First-principles data

| formula | symmetry | system | functional | remark | result |
|---|---|---|---|---|---|
| triclinic C10H10Br2CdN6O2 | P-1 | - | DD-r²SCANH | - | theoretical smallest direct gap 4.849 eV |
| orthorhombic Ag2Cu3Ru4 | Imm2 | at 4 GPa | DFT (r2SCAN) | - | lattice constant a 3.839 Å; lattice constant b 8.024 Å; lattice constant c 7.869 Å; density 11.11 g/cm³; mean distance to the nearest neighbour 2.573 Å; shortest distance from Ag to its first shell of neighbours 2.550 Å |
| monoclinic Mo2As3 | C2/m | +2% uniaxial strain along [001] | hybrid DFT (HSE06) | - | theoretical band gap 0.00 eV |
| MgSc2O4 | Cmce | on the lattice of MgLu2O4 | hybrid DFT (HSE06) | - | mean electron effective mass 1.14 m_e |
| tetragonal Cu5Nb3 | P4/mmm | - | SevenNet-l3i5 (machine-learned potential) | doubtful: it relaxed to a cell whose proportions differ from the given one's by over 8% | elastic constant C44 91.23 GPa; Poisson's ratio (Hill average) 0.372; longitudinal speed of sound in a polycrystal 5.065 km/s; transverse speed of sound in a polycrystal 2.288 km/s; elastic Debye temperature 315.8 K |
| hexagonal RhMnP | P-62m | - | DFT-PBEsol | - | density of states within about 0.2 eV of the Fermi level 0.444 states/eV per atom; spin polarisation near the Fermi level -57.05 %; shear modulus (Hill average) 80.86 GPa; Young's modulus (Hill average) 214.9 GPa; elastic constant C11 319.1 GPa; elastic constant C12 190.6 GPa |
| monoclinic AlScY6N8 | P2/m | - | DFT-PBEsol | - | formation energy -1.74 eV/atom |
| tetragonal Ni2UP2 | P4/nmm | - | DFT-PBEsol | - | elastic constant C44 52.11 GPa; largest spin moment on one atom 1.679 μB; Poisson's ratio (Hill average) 0.370; longitudinal speed of sound in a polycrystal 5.072 km/s; transverse speed of sound in a polycrystal 2.307 km/s; elastic Debye temperature 322.7 K |
| cubic AlW2Ta | Fm-3m | - | BEEF-vdW | - | theoretical band gap 0.00 eV |
| hexagonal PdSrO3 | P63/mmc | on the lattice of BaPdO3 | BEEF-vdW | - | mean electron effective mass 1.23 m_e |
| AuCu3-type uranium trialuminide | - | - | DFT (r2SCAN) | not the ground state | net magnetic moment 0.68 μB/atom |
| hexagonal PbGaZr4C2 | P-6m2 | - | DFT (LDA) | - | density of states within about 0.2 eV of the Fermi level 0.293 states/eV per atom |
| trigonal MnLiCs2I6 | P-3m1 | - | WC | - | formation energy -1.48 eV/atom |
| Ag15P4S16Cl3 | I-43d | +3% biaxial strain in the (110) plane | AK13 | - | theoretical smallest direct gap 2.575 eV |
| hexagonal WLiRbO4 | P63 | - | PET-OMat-S (machine-learned potential) | - | lowest optical phonon at the zone centre (negative if imaginary) 27.83 cm⁻¹ |
| YScO3 | Pnma | -2% uniaxial strain along [001] | DFT (r2SCAN) | - | median energy of the optical transitions 8.941 eV; energy relative to the unstrained cell 3.621 meV/atom; uniaxial stress, positive in tension -4.454 GPa |